Task: estimate the DFT-r2SCAN result for NaCaBiMoO6 [P2_1].
Answer: E_f -2.23 eV/atom

Task: estimate the DFT-r2SCAN result for BaCa2Cl6 [P-31m].
Answer: E_f -2.78 eV/atom

Task: estimate the DFT-r2SCAN result for IrAl2 [I4/mmm].
Answer: E_f -0.76 eV/atom

Q: What does DFT-r2SCAN give for BaLaPt2Si6 [P4mm]?
A: The E_f is -0.77 eV/atom.

Task: estimate the DFT-r2SCAN result for CoCuAl2 [Cmme].
Answer: E_f -0.35 eV/atom

As measured, Nd2O3 (A-type, P-3m1) has a formation enthalpy of -1809 kJ/mol.
Q: What does r2SCAN+U give for monoclinic neodymium oxide?
A: The E_f is -3.70 eV/atom.

Q: What does DFT-r2SCAN give for In3Hf6N4 [P-6m2]?
A: The E_f is -1.22 eV/atom.

Task: estimate the DFT-HSE06 result for MgGa2Te4 [I-4].
Answer: E_f -0.61 eV/atom

Q: What does r2SCAN+rVV10 give for NdCoSi [I4_1md]?
A: The E_f is -0.52 eV/atom.

Q: What does DFT-r2SCAN give for scandium pyrogermanate [P4_12_12]?
A: The E_f is -2.75 eV/atom.

Q: What does DFT-r2SCAN give for Sr3Ru3O13 [P-1]?
A: The E_f is -1.68 eV/atom.

Q: What does optB88-vdW give for BiTi6S13Cl [R3]?
A: The E_f is -1.27 eV/atom.

Task: estimate the DFT-r2SCAN result for LiGdSi2N4 [Pca21].
Answer: E_f -1.40 eV/atom

Q: What does DFT-r2SCAN give for LiZnAlTeO6 [Pna2_1]?
A: The E_f is -1.94 eV/atom.

Task: estimate the DFT-r2SCAN result for BaAg2O4 [I41/a].
Answer: E_f -1.07 eV/atom

Q: What does DFT-r2SCAN give for MgAl2SiN4 [Pc]?
A: The E_f is -1.47 eV/atom.

Q: What does DFT-r2SCAN give for BaB2S [P4/mmm]?
A: The E_f is -1.21 eV/atom.

Task: estimate the DFT-r2SCAN result for HfTi12Ge11O48 [Cmmm].
Answer: E_f -2.60 eV/atom

Task: estimate the DFT-r2SCAN result for Ta29AsN50 [Amm2] (spin-unpolarized).
Answer: E_f -1.20 eV/atom

Q: What does r2SCAN+rVV10 give for CsSc20S22 [Pmm2]?
A: The E_f is -2.12 eV/atom.

Task: estimate the HSEsol result for CuMg30BSe32 [Cm].
Answer: E_f -1.31 eV/atom

Q: What does DFT-r2SCAN give for NiPt2Sn6 [I4/mmm]?
A: The E_f is -0.33 eV/atom.

Task: estimate the HSE06+D3 result for Zn3Ga8O3N8HF [Cmc21].
Answer: E_f -0.97 eV/atom

Q: What does r2SCAN+U+rVV10 give for NiVTcO7 [P-3]?
A: The E_f is -1.75 eV/atom.

Task: estimate the r2SCAN0 result for CaTeF6 [Fm-3m].
Answer: E_f -2.90 eV/atom

Q: What does DFT-r2SCAN give for AgSc2Te3 [C2/m]?
A: The E_f is -1.00 eV/atom.

Q: What does r2SCAN+rVV10 give for half-Heusler yttrium platinum antimonide?
A: The E_f is -1.34 eV/atom.

Q: What does DFT-r2SCAN give for HfNbSi [I4/mmm]?
A: The E_f is -0.74 eV/atom.

In the lab, GeSe (Pnma) shows a formation enthalpy of -50.3 kJ/mol, or -0.26066 eV/atom (298.15 K).
Q: What does r2SCAN+rVV10 give for rhombohedral germanium selenide (spin-unpolarized)?
A: The E_f is -0.19 eV/atom.

Task: estimate the DFT-r2SCAN result for HgBe4Te5 [I-4].
Answer: E_f -0.39 eV/atom

Q: What does DFT-HSE06 give for CuZn4AlS6 [C222]?
A: The E_f is -0.97 eV/atom.

Task: estimate the DFT-r2SCAN result for Mo3GaSi5 [P3_221].
Answer: E_f -0.41 eV/atom